Q: What does LDA give for tetragonal CrCa<sub>2</sub>O<sub>3</sub>I (P4/nmm)?
A: The elastic constant C44 is 17.77 GPa, the largest spin moment on one atom is 2.268 μB, the magnetocrystalline anisotropy (positive for an easy axis) is 0.002 meV/atom, the magnetocrystalline anisotropy per volume (positive for an easy axis) is 0.019 MJ/m³, the orbital moment of the most magnetic element is -0.030 μB and the Poisson's ratio (Hill average) is 0.246.

Task: estimate the LDA result for tetragonal BiCu<sub>2</sub>In<sub>2</sub>Sb (P-4m2).
Answer: elastic constant C44 4.21 GPa and Poisson's ratio (Hill average) 0.442

Task: estimate the PET-OMat-S (machine-learned potential) result for tetragonal Pd<sub>4</sub>Ti<sub>3</sub> (I4/mmm) (remark: doubtful: the cell is unstable against strain in DFT).
Answer: elastic constant C44 68.46 GPa and Poisson's ratio (Hill average) 0.356

Q: What does MACE-MPA-0 (machine-learned potential) give for rhombohedral NiCo<sub>3</sub>V<sub>2</sub>Si<sub>6</sub> (R3m)?
A: The elastic constant C44 is 52.51 GPa, the Poisson's ratio (Hill average) is 0.334, the longitudinal speed of sound in a polycrystal is 6.664 km/s, the transverse speed of sound in a polycrystal is 3.325 km/s and the elastic Debye temperature is 467.5 K.

Q: What does PET-OMat-S (machine-learned potential) give for RuCuCo (P3m1)?
A: The elastic constant C44 is 69.91 GPa, the Poisson's ratio (Hill average) is 0.292, the longitudinal speed of sound in a polycrystal is 5.542 km/s, the transverse speed of sound in a polycrystal is 3.001 km/s and the elastic Debye temperature is 430.0 K.

Q: What does PET-OMat-S (machine-learned potential) give for Mg2ZrAu (I4/mmm)?
A: The elastic constant C44 is 38.53 GPa, the Poisson's ratio (Hill average) is 0.327, the longitudinal speed of sound in a polycrystal is 4.131 km/s, the transverse speed of sound in a polycrystal is 2.095 km/s and the elastic Debye temperature is 256.3 K.

Task: estimate the r2SCAN result for MgZn3S4 (P-43m).
Answer: elastic constant C44 42.92 GPa, Poisson's ratio (Hill average) 0.317, longitudinal speed of sound in a polycrystal 5.655 km/s, transverse speed of sound in a polycrystal 2.927 km/s and elastic Debye temperature 357.5 K

Q: What does MEAM (force field) give for tetragonal FeCo<sub>3</sub>Mn<sub>4</sub> (P4/mmm)?
A: The elastic constant C44 is 93.48 GPa, the Poisson's ratio (Hill average) is 0.391, the longitudinal speed of sound in a polycrystal is 5.261 km/s, the transverse speed of sound in a polycrystal is 2.230 km/s and the elastic Debye temperature is 332.3 K.

Task: estimate the MACE-MPA-0 (machine-learned potential) result for rhombohedral LaAgSe<sub>2</sub> (R-3m).
Answer: elastic constant C44 10.80 GPa, Poisson's ratio (Hill average) 0.360, longitudinal speed of sound in a polycrystal 3.335 km/s, transverse speed of sound in a polycrystal 1.560 km/s and elastic Debye temperature 175.6 K

Task: estimate the MACE-MPA-0 (machine-learned potential) result for hexagonal CaBaAsH (P6<sub>3</sub>mc).
Answer: elastic constant C44 24.92 GPa, Poisson's ratio (Hill average) 0.269, longitudinal speed of sound in a polycrystal 3.898 km/s, transverse speed of sound in a polycrystal 2.190 km/s and elastic Debye temperature 237.3 K

Task: estimate the PET-MAD-S 1.6 (machine-learned potential) result for tetragonal GaAg<sub>2</sub>Ca<sub>3</sub> (P4/mmm).
Answer: elastic constant C44 27.34 GPa, Poisson's ratio (Hill average) 0.279, longitudinal speed of sound in a polycrystal 3.964 km/s, transverse speed of sound in a polycrystal 2.193 km/s and elastic Debye temperature 249.7 K

Task: estimate the PET-OMat-S+D3(BJ) (machine-learned potential) result for tetragonal Hg<sub>3</sub>Mg<sub>2</sub>Te<sub>5</sub> (I-4m2).
Answer: elastic constant C44 17.49 GPa, Poisson's ratio (Hill average) 0.359, longitudinal speed of sound in a polycrystal 2.933 km/s, transverse speed of sound in a polycrystal 1.375 km/s and elastic Debye temperature 141.9 K

Q: What does MACE-MPA-0 (machine-learned potential) give for BaRhO6Br (P312) (on the lattice of BaRhO6I)?
A: The elastic constant C44 is 21.53 GPa, the Poisson's ratio (Hill average) is 0.409, the longitudinal speed of sound in a polycrystal is 3.971 km/s, the transverse speed of sound in a polycrystal is 1.561 km/s and the elastic Debye temperature is 209.2 K.

Q: What does PET-OMat-S (machine-learned potential) give for rhombohedral PbSi<sub>8</sub>C (R3m)?
A: The elastic constant C44 is 26.98 GPa, the Poisson's ratio (Hill average) is 0.342, the longitudinal speed of sound in a polycrystal is 5.460 km/s, the transverse speed of sound in a polycrystal is 2.673 km/s and the elastic Debye temperature is 329.5 K.

Q: What does MACE-MPA-0 (machine-learned potential) give for rhombohedral Tl<sub>2</sub>Cu<sub>3</sub>SeS (R3m)?
A: The elastic constant C44 is 14.40 GPa, the Poisson's ratio (Hill average) is 0.321, the longitudinal speed of sound in a polycrystal is 2.165 km/s, the transverse speed of sound in a polycrystal is 1.111 km/s and the elastic Debye temperature is 131.8 K.

Task: estimate the HSE06 result for tetragonal AlCrLa<sub>2</sub>O<sub>6</sub> (P4/mmm) (remark: not the ground state).
Answer: elastic constant C44 130.6 GPa, largest spin moment on one atom 2.488 μB, Poisson's ratio (Hill average) 0.236, longitudinal speed of sound in a polycrystal 7.592 km/s, transverse speed of sound in a polycrystal 4.464 km/s and elastic Debye temperature 659.2 K

Task: estimate the rigid-ion Morse (force field) result for trigonal ZnCa<sub>2</sub>O<sub>3</sub> (P-3m1).
Answer: elastic constant C44 82.35 GPa, Poisson's ratio (Hill average) 0.318, longitudinal speed of sound in a polycrystal 6.777 km/s, transverse speed of sound in a polycrystal 3.502 km/s and elastic Debye temperature 509.1 K

Q: What does MACE-MPA-0 (machine-learned potential) give for trigonal Ni<sub>2</sub>PdCo<sub>3</sub> (P3m1)?
A: The elastic constant C44 is 89.38 GPa, the Poisson's ratio (Hill average) is 0.286, the longitudinal speed of sound in a polycrystal is 5.907 km/s, the transverse speed of sound in a polycrystal is 3.233 km/s and the elastic Debye temperature is 471.0 K.

Task: estimate the EAM (force field) result for AgPt7 (R-3m).
Answer: elastic constant C44 48.09 GPa, Poisson's ratio (Hill average) 0.386, longitudinal speed of sound in a polycrystal 3.918 km/s, transverse speed of sound in a polycrystal 1.689 km/s and elastic Debye temperature 229.5 K

Q: What does SevenNet-0 (machine-learned potential) give for LaCe2SnO (P4/mmm)?
A: The elastic constant C44 is 14.47 GPa, the Poisson's ratio (Hill average) is 0.361, the longitudinal speed of sound in a polycrystal is 3.580 km/s, the transverse speed of sound in a polycrystal is 1.669 km/s and the elastic Debye temperature is 192.9 K.

Task: estimate the MACE-MPA-0 (machine-learned potential) result for tetragonal Sn<sub>3</sub>AlSc<sub>12</sub> (P4/mmm).
Answer: elastic constant C44 47.56 GPa, Poisson's ratio (Hill average) 0.246, longitudinal speed of sound in a polycrystal 5.094 km/s, transverse speed of sound in a polycrystal 2.957 km/s and elastic Debye temperature 343.7 K

Q: What does SevenNet-l3i5 (machine-learned potential) give for tetragonal Al<sub>3</sub>Co<sub>2</sub>Mn (P4/mmm)?
A: The elastic constant C44 is 117.8 GPa, the Poisson's ratio (Hill average) is 0.317, the longitudinal speed of sound in a polycrystal is 7.055 km/s, the transverse speed of sound in a polycrystal is 3.655 km/s and the elastic Debye temperature is 527.9 K.

Task: estimate the MACE-MPA-0 (machine-learned potential) result for Ta2Mn3Au (P63/mmc).
Answer: elastic constant C44 45.65 GPa, Poisson's ratio (Hill average) 0.395, longitudinal speed of sound in a polycrystal 4.498 km/s, transverse speed of sound in a polycrystal 1.877 km/s and elastic Debye temperature 260.2 K

Task: estimate the PET-MAD-S 1.6 (machine-learned potential) result for rhombohedral AlBP<sub>2</sub> (R3m).
Answer: elastic constant C44 63.08 GPa, Poisson's ratio (Hill average) 0.218, Vickers hardness (empirical estimate) 11.18 GPa, longitudinal speed of sound in a polycrystal 8.878 km/s, transverse speed of sound in a polycrystal 5.333 km/s and elastic Debye temperature 698.3 K